Calculated properties

According to r²SCAN+SOC, MgSnTi₂ (P4/mmm) has a heat of formation of -0.2 eV atom⁻¹.